Computed values

Ba2ZnAl in P4/mmm; DFT-PBEsol; density of states within about 0.2 eV of the Fermi energy 0.734 states/eV per atom; ⟨vF⟩ 4.282 10⁵ m/s; Hill shear modulus 17.36 GPa; VRH Young's modulus 42.41 GPa; single-crystal elastic constant C11 53.84 GPa; single-crystal elastic constant C12 4.02 GPa
MgHfPd2 in No. 225, biaxially strained by +2% in the (111) plane; DFT-r2SCAN; density of states within about 0.2 eV of the Fermi energy 0.539 states/eV per atom; ⟨vF⟩ 6.433 10⁵ m/s; energy relative to the unstrained structure 8.760 meV per atom; average in-plane normal stress (+ tensile, − compressive) 4.096 GPa
AlB5N6 in No. 156, under 2.5 GPa; DFT-PBEsol; volume 6.6 Å³/atom
Co2TaSi3 in No. 115; PET-OMat-S (machine-learned potential); single-crystal elastic constant C44 27.98 GPa; Poisson's ratio (Hill) 0.374; longitudinal sound velocity vl (polycrystalline) 5.685 km/s; transverse wave speed cT in a polycrystalline solid 2.552 km/s; Debye temperature from elastic constants 355.4 K
AlTi in No. 67; DFT-HSE06; density of states within about 0.2 eV of the Fermi energy 0.675 states/eV per atom; ⟨vF⟩ 2.974 10⁵ m/s
NaO2Cl in C2/c; DFT-r2SCAN (remark: without LO-TO splitting); highest phonon wavenumber at q = 0 (without LO–TO splitting) 842 1/cm
SrCO3 in No. 160; r²SCAN+D3(BJ)-ATM; formation energy -2.48 eV atom⁻¹ [experiment: SrCO3 (Pnma): formation enthalpy -1220.1 kJ/mol (298 K)]
ordered Zn0.25Mg0.75Se0.25Te0.25S0.5 in No. 25; r²SCAN+D4; volume 24.8 Å³/atom
PtMnTe4 in No. 10; DFT-r2SCAN (remark: not the ground state); magnetization M 0.56 μ_B/atom
CuAu-ordered Al0.5Ga0.5N; LDA (VWN) (remark: doubtful: it includes the strain energy of another functional's geometry); mixing energy relative to AlN and GaN in the F-43m structure 0.368 meV per atom
Al2SSe2 in No. 109; DFT-HSE06; calculated Eg 3.57 eV
Zr2PbGeS6Se2 in Cm; HISS; calculated minimum direct band gap 1.557 eV
BiSbNb2O8 in Cm; mBJ; effective mass of electrons 1.18 m0
W2TiMoSe8 in Pmm2, +1.5% shear strain between [010] and [100]; HSEsol+SOC; calculated Eg 0.00 eV
CoNiCuAl3 in No. 156; DFT-PBEsol; volume 11.9 Å³/atom
Y3CuSnS7 in P63; DFT-HSE06; calculated Eg 2.55 eV
CrSi2-type TaGe2; WC; density of states within about 0.4 eV of the Fermi energy 0.321 states/eV per atom
WNi3 in P63/mmc; DFT-HSE06; density of states within about 0.2 eV of the Fermi energy 0.523 states/eV per atom; Hill shear modulus 108.8 GPa; VRH Young's modulus 286.7 GPa; single-crystal elastic constant C11 434.6 GPa; single-crystal elastic constant C12 209.5 GPa; single-crystal elastic constant C13 146.3 GPa
LuScIn4S8 in C2/m, -1% biaxial strain in the (010) plane; DFT-PBEsol; volume 23.2 Å³/atom
RbKS5 in No. 8, at the lattice parameters of RbKSe5; DFT-r2SCAN; min. optical phonon freq. at Γ (imag. as negative) 35.83 1/cm; mean clamped-ion dielectric constant 3.722; n∞ (orientational average) 1.929
VRh7 in No. 225; DFT-PBEsol; density of states within about 0.2 eV of the Fermi energy 0.947 states/eV per atom; Hill shear modulus 177.9 GPa; VRH Young's modulus 443.5 GPa; single-crystal elastic constant C11 467.7 GPa; single-crystal elastic constant C12 203.5 GPa; single-crystal elastic constant C44 217.2 GPa
Na2SnZrSeS3 in No. 6; rSCAN (remark: doubtful: it includes the strain energy of another functional's geometry); formation energy -1.33 eV atom⁻¹
Au2TiSe3 in Imm2; MACE-MPA-0 (machine-learned potential) (remark: without LO-TO splitting); highest phonon wavenumber at q = 0 (without LO–TO splitting) 270 1/cm
GdCuO2 in No. 194, under 1.5 GPa; DFT-HSE06; maximum atom-resolved spin moment 6.933 μ_B
Lu4CNO2 in No. 139; DFT-r2SCAN; density of states within about 0.2 eV of the Fermi energy 0.155 states/eV per atom
Zr2VWCo2Si4 in C222; DFT-r2SCAN; density 7.180 g/cm3; average nearest-neighbor distance ⟨dNN⟩ 2.464 Å; a 5.303 Å; unit cell dimension b 10.65 Å; c-axis lattice parameter 5.304 Å; mean nearest-neighbour (NN) distance of tungsten for a coordination number of 8 2.538 Å
Al2Se5 in I4/m, -0.5% biaxial strain in the (001) plane; r²SCAN+D3(BJ)-ATM; min. optical phonon freq. at Γ (imag. as negative) 102.6 1/cm; mean clamped-ion dielectric constant 8.620; n∞ (orientational average) 2.936; refractive index difference ne − no -0.760
YGaO2Se in No. 99; SevenNet-0 (machine-learned potential); B0 85 GPa
Cd5S3Te2 in I-4m2; LAK; calculated Eg 1.13 eV [experiment: CdS0.6Te0.4 (alloy): optical gap 1.54 eV (film, direct allowed transition, Tauc plot)]
SnPbGe7Si in No. 8; DFT-PBEsol; volume 25.2 Å³/atom
TiW in No. 65; DFT-PBEsol; B0 210 GPa
ordered Cs0.25K0.25Rb0.5MgP in No. 107, biaxially strained by +2% in the (100) plane; DFT-PBEsol; static dielectric constant 11.9